{"compound": "Cs2TlInSb2", "space_group": "P-1", "method": "r2SCAN+rVV10", "heat of formation [eV per atom]": -0.5}
{"compound": "Y4SiSe3", "space_group": "R-3m", "method": "PBEsol", "heat of formation [eV per atom]": -1.6}
{"compound": "Cs2KGaOS2", "space_group": "P21/c", "method": "r2SCAN", "heat of formation [eV per atom]": -1.5}
{"compound": "Zr3TaN4", "space_group": "R-3m", "method": "r2SCAN", "heat of formation [eV per atom]": -1.7}
{"compound": "Cs2RbKHf2Mo2N8", "space_group": "P21", "method": "HSE06", "heat of formation [eV per atom]": -0.8}
{"compound": "Ta4ZnGaC", "space_group": "F-43m", "method": "r2SCAN", "heat of formation [eV per atom]": -0.4}
{"compound": "Bi2O3", "space_group": "R-3c", "method": "r2SCANh", "heat of formation [eV per atom]": -1.2, "experiment": "Bi2O3 (P21/c): formation enthalpy -137.1 kcal/mol, or -1.189 eV/atom (291 K)"}
{"compound": "Cd2SnGe2Te3Se2", "space_group": "P3m1", "method": "r2SCANh", "heat of formation [eV per atom]": -0.3}
{"compound": "Th3V4O16", "space_group": "P21", "method": "r2SCAN", "heat of formation [eV per atom]": -3.2}
{"compound": "CaGe2S2", "space_group": "P-3m1", "method": "PBEsol", "heat of formation [eV per atom]": -1.0}
{"compound": "LiMgPt", "space_group": "Cmcm", "method": "PBEsol", "heat of formation [eV per atom]": -0.6}
{"compound": "ScAsS4", "space_group": "P-1", "method": "HSE06", "heat of formation [eV per atom]": -0.9}